DFT results

[optB88-vdW//rev-vdW-DF2] N(CH₃)₂-covered Si/Ti-terminated Ti₅Si₃(0001), 1.44 nm² cell (remark: not checked against measurements; the surface itself rearranges; its magnetic state may differ from rev-vdW-DF2's): mean energy of formation per adspecies at a surface density of 4.9 nm⁻², relative to CH₄(g), NH₃(g) and H₂(g) = 0.81 eV
[r2SCAN ΔSCF] molybdenite (molybdenum disulfide) [P6₃/mmc], Hᵢ, 2H polytype, at the measured lattice, charge +1, atom: S with 1 H at 1.37 Å and 3 Mo at 2.37 Å, 1.4 Å from the defect (remark: such values missed their lab check, which had only other elements): change in sulfur 2p binding energy from its perfect-crystal value = 2.13 eV, initial-state contribution to the S 2p core-level shift relative to the perfect crystal = 1.86 eV, final-state contribution to the S 2p core-level shift relative to the perfect crystal = 0.27 eV
[RPBE//rev-vdW-DF2] NbSi2 [P6422], (10-10) surface, outer planes as cut: Si/Nb2/Si/Si2 at depths of 0.0/0.8/1.5/2.2 Å (remark: not checked against measurements): workfunction = 4.08 eV; vs expt.: NbSi2 (P6222): work function = 4.18 eV (298 K)
[RPBE//r2SCAN+rVV10] otherwise H-covered 4H-SiC(0001), reaction SiH2(g) + CH3* → CH2(SiH3)* (insertion in a surface bond) at a surface Si atom, a neighbouring Si bears H, 0.98 nm² cell (remark: not checked against measurements; a structure isn't fully relaxed): energy of the transition state above the separated reactants = 0.81 eV
[r2SCAN+rVV10//PBE0-D3(BJ)] gas-phase reaction Al(N(CH3)2)(CH3)2 → Al(N(CH3)2)(CH3) + CH3 (remark: not checked against measurements): ΔHr(T = 298 K) = 322.7 kJ/mol
[HSE06+rVV10 on r2SCAN+rVV10 geometries] free-standing monolayer 1T-SnS2 with one S vacancy in the upper face, in a periodic sheet of 47 atoms: highest filled level relative to the vacuum (upper face) = -6.47 eV, lowest empty level relative to the vacuum (upper face) = -4.92 eV
[transition-state theory on rev-vdW-DF2//r2SCAN+rVV10] chlorinated m-HfO₂(-111) (2.3 terminal Cl/nm², 6.9 bridging Cl/nm²), butanethiol adsorbed, 1.31 nm² cell (remark: not checked against measurements; includes the strain of a crowded layer): log10[k_des,mol (s⁻¹)] at 150 °C = 12.5
[r2SCAN on HSE06 geometries] β-silicon nitride [P6₃/m], Siᵢ, charge -1, spin 1/2, about Cs symmetry, nucleus: Si with 1 N at 2.08 Å and 1 Si at 2.28 Å, part of the defect and with the most spin (remark: the isotropic part lacks core polarization): isotropic hyperfine interaction with the ²⁹Si nucleus = -34.3 MHz, anisotropic ²⁹Si hyperfine constant b (A∥ = a + 2b) = -82.6 MHz
[r2SCAN+rVV10//rev-vdW-DF2] the reaction 1/2 [CoCl2]2(g) + 6 SiH2I2(g) → CoSi2(s) + 3 SiI4(g) + SiCl2(g) + 6 H2(g) (remark: this method missed its lab check, putting depositions too far uphill): ΔE_elec of reaction = -1.58 eV, reaction free energy at 200 °C with each gas at 1 bar = -2.96 eV, reaction free energy at 300 °C with each gas at 1 bar = -3.20 eV, reaction free energy at 400 °C with each gas at 1 bar = -3.46 eV
[HSE06+rVV10 on r2SCAN+rVV10 geometries] lone ruthenium atom on a free-standing one-layer h-BN membrane with a 21.8° pentagon/heptagon tilt grain boundary of the B-B bonded type, where it lands from above, in a periodic sheet of 96 atoms (remark: the cell has a second, opposite boundary): highest occupied eigenvalue aligned to the electrostatic vacuum potential on the atom's side = -5.15 eV, LUMO energy relative to the vacuum level on the atom's side = -2.38 eV
[LDA] anatase polymorph of TiO₂ with 1 Al and 1 V incorporated substitutionally at Ti sites for every 8 formula units, lowest arrangement found, stress-free, space group P-42m, the ideal anatase cell's axes a ≤ b (remark: the same calculation in PBEsol on the r2SCAN+rVV10 structure missed its lab check): high-frequency dielectric constant along a = 6.78, high-frequency dielectric constant along b = 6.78, optical dielectric constant along the c axis = 6.45
[CCSD(T)//PBE0-D3(BJ)] gas-phase reaction Bi(NMe2)3 → BiH(NMe2)2 + MeN=CH2 (remark: not checked against measurements): 298 K reaction enthalpy = 96.7 kJ/mol
[PBEsol on HSE06 geometries] low quartz (silica), Hᵢ, charge 0, spin 1/2, about C2 symmetry, nucleus: Si with 4 O at 1.61 to 1.62 Å, 2.47 Å from the atom with the most spin, mean of 2 alike (remark: this charge is never the stable one): site spin magnetisation (Voronoi-cell integration) = 0.001 electrons
[r2SCAN] fcc iridium (111) junction with a 4-atomic-plane rock-salt TiN(001) liner, listed from the bottom up, matched at 16:11:16 surface cells, strained by up to 2.4%, each crystal's close-packed rows turned from the last one's by 4° then 4°, the two leads aligned (remark: an idealized interface; a lower structure may exist): spacing between the last plane of the lower Ir and the terminal TiN plane = 1.93 Å, shortest interfacial Ir-N distance, bottom Ir to TiN = 2.00 Å, shortest interfacial Ir-Ti distance, bottom Ir to TiN = 2.66 Å
[LAK on r2SCAN geometries] Si3Ge (P-4m2) with Al on 4.17% of the Si sites (1.5×10²¹ cm⁻³), ordered alloy, periodic array of neutral dopants, site beside 2 Si and 2 Ge, at the undoped r2SCAN lattice, site symmetry mm2, no spin-orbit coupling (remark: not checked against measurements; another form is close in energy, and other methods may prefer it): doping-induced valence band edge shift (aligned at the host cores) = 0.197 eV, valence-band-edge spectral weight after doping = 93 %, percentage contribution of aluminum to the valence band maximum (VBM) = 4.3 %, energy shift of the bottom of the conduction band on doping, with the cores of the host atoms lined up = 0.097 eV, Bloch character retained by the conduction band edge = 98 %, Al share of the CB edge = 2.0 %
[ωB97M-V//ωB97X-D3(BJ)] product complex of the gas-phase protolysis Ni(acac)2 + HCl → Ni(acac)Cl + Hacac, triplet; Hacac: acetylacetone (enol), acac: acetylacetonate (remark: not checked against measurements; a ground state's spin is unsure): enthalpy change from the free reactants at 298 K = -62.9 kJ/mol
[RPBE on rescaled rev-vdW-DF2 geometries] inward diffusion of B at the Ru(0001) surface, 1.7 B atoms/nm², from its most stable site up to 2.15 Å deep to that 2.15 to 4.3 Å deep (remark: not checked against measurements): zero-point-exclusive overall barrier height = 2.47 eV
[r2SCAN+rVV10] CF₂ on clean Al(111), coverage 0.91 per nm², reacted: split into CF (on Al) and F (on Al), 1 C-F bond opened (remark: this method missed its lab check; other products may be lower): ΔE_ads, reactive, from the gas phase (exothermic < 0) = -3.63 eV
[rev-vdW-DF2//r2SCAN+rVV10] fluorinated α-Al₂O₃(0001) with 15.3×10¹⁴ F/cm², reaction Al* + 3 F* + NH3(g) → Al vacancy + AlF3(NH3)(g) at a top Al atom (originally bonded to 3 O and 3 F), 1.37 nm² cell (remark: not checked against measurements): ΔE_rxn per atom removed (overall reaction) = 2.30 eV
[r2SCAN] an O vacancy in amorphous In-Zn oxide (In:Zn = 1:1), 162-atom sample no. 6 (remark: a learned potential made the glass; not checked against measurements): activation energy for long-range migration out of the deepest trap site, charge +2 = 1.16 eV
[LAK on r2SCAN geometries] amorphous Ga-Zn oxide (Ga:Zn = 1:1), O atom (neighbours Ga at 1.90 Å (which has 4 O), Zn at 1.99 Å (4 O), Zn at 2.00 Å (4 O), Zn at 2.04 Å (3 O); 3.24 Å from the defect) at an O vacancy holding one H (charge 0; as H on metal; the missing O was bonded to 1 Ga and 2 Zn; nearest metals Ga at 1.6 Å, Zn at 1.7 Å, Zn at 2.3 Å, Ga at 3.2 Å and Ga at 3.4 Å) (remark: not checked against measurements; a learned potential made the glass; this form is never the stable one in HSE06): ¹⁷O isotropic hyperfine coupling constant = -30.3 MHz, ¹⁷O HFC tensor principal value of least magnitude = -22.2 MHz, principal value of A(¹⁷O) with the second-largest magnitude = -22.4 MHz, largest-magnitude principal value of the ¹⁷O hyperfine tensor = -46.4 MHz
[rev-vdW-DF2] CH3NC(CH3)NCHO adsorbed on Cu(111): nearest-neighbour N_ads–Cu_surf distance = 2.01 Å, nearest-neighbour O_ads–Cu_surf distance = 2.04 Å, longest C-N bond length in the adsorbate = 1.47 Å, intra-adsorbate C–C bond length = 1.51 Å, C–O bond distance in the adsorbate = 1.25 Å
[r2SCAN] amorphous In-Zn mixed oxide with a molar In-to-Zn ratio of 5:1, O atom (bonded to 2 In and 1 Zn; 2.72 Å from the defect) at interstitial H (charge -1; as H on metal; nearest metals Zn at 1.6 Å, In at 1.9 Å, In at 2.9 Å, Zn at 3.1 Å and In at 3.5 Å) (remark: not checked against measurements; a learned potential made the glass; usually not the lowest form at this charge; without the cell's charged background, about 0.2 eV higher per unit of positive charge; with the core hole its sign may differ): O 1s BE shift (initial state only) vs. mean O BE of the defect-free film = -0.38 eV, initial-state oxygen 1s core-electron binding energy minus that of the same atom without the defect = 0.04 eV
[HSE06 on r2SCAN geometries] Ga atom dissolved interstitially in amorphous Si₂N₂O, charge +1, mean over cells (remark: not checked against measurements; a learned potential made the glass; the guest binds to a flaw of the glass in some cells): Em for migration 10 Å away from the lowest-energy site = 3.01 eV
[r2SCAN on r2SCAN+rVV10 geometries] Mo(110) with one threefold-site O atom per two top-layer Mo atoms (2×1 periodicity), surface O atom (bonded to 3 Mo, and to In of the adsorbate; level with the adsorbate-free surface's top heavy atom) beside intact adsorbed InMe3, coverage 0.89 per nm² (remark: at best metastable, as a reacted form is lower): atoms-in-molecules (AIM) charge on O in the ground state = -1.16 e, Q_Bader of O (final state, incl. core-hole charge) = -0.80 e
[HSE06 ΔSCF on r2SCAN geometries] rutile titanium dioxide [P4₂/mnm], Hf_Ti, charge 0, atom: O with 2 Ti at 1.94 to 1.95 Å and 1 Hf at 2.05 Å, 2.1 Å from the defect (remark: such values missed their lab check): change in oxygen 1s binding energy from its perfect-crystal value = 0.03 eV
[RPBE//rev-vdW-DF2] NH₂* dissociation to NH* + H* at the (211) surface of iridium (remark: not checked against measurements): reaction energy for separately adsorbed reactants and products = 0.14 eV
[r2SCAN+rVV10] amorphous InGaZnO4 with 6.9 OH per nm², reaction O-AlMeCl* + H2O → O-AlCl(OH)* + CH4 (co-reactant's ligand exchange; following O-H* + AlMe2Cl → O-AlMeCl* + CH4; the grafted Al is bonded to one O and one OH of the surface), 1.16 nm² cell (remark: one patch of a glass that a learned potential made; other bonds change too): length of the newly formed Al-O bond in the product = 1.79 Å, length of the newly formed H-O bond in the product = 0.96 Å
[B2GP-PLYP-D3(BJ)//ωB97X-D3(BJ)] gas-phase ion-pair dissociation e⁻ + MoO(NH₂)₂ → Mo(NH₂)₂⁺ + O⁻ + e⁻ (remark: not checked against measurements; a ground state's spin is unsure): thermodynamic energy threshold E_thr at 0 K = 12.24 eV
[r2SCAN+rVV10 with HSE06 band edges] h-boron nitride [P6₃/mmc], Ni_B, with the pure elements as reservoirs (remark: not converged with the cell's size; not checked against measurements): defect formation energy at mid-gap = 6.83 eV, defect charge state q (EF at midgap) = -1 e
[transition-state theory on r2SCAN+rVV10] hydroxylated wurtzite ZnO(0001), with 5.6 bridging OH per nm², tetrakis(dimethylamido)hafnium adsorbed, 1.08 nm² cell (remark: not checked against measurements; includes a rearrangement of the surface; the polar slab has an unscreened field): Arrhenius desorption activation energy of the intact molecule at 250 °C = 3.42 eV, log10(ν_des / s⁻¹) for desorption of the intact molecule at 250 °C = 23.8, log10[k_des,mol (s⁻¹)] at 150 °C = -17.0, log10[k_des,mol (s⁻¹)] at 250 °C = -9.1, log10[k_des,mol (s⁻¹)] at 350 °C = -3.9, log10[k_des,mol (s⁻¹)] at 450 °C = -0.1
[PBE0-D3(BJ)//ωB97X-D3(BJ)] the gas-phase dissociation CMe2 → CMe + CH3 (remark: not checked against measurements; a ground state's spin is unsure): energy required to break the bond at T = 0 K = 3.50 eV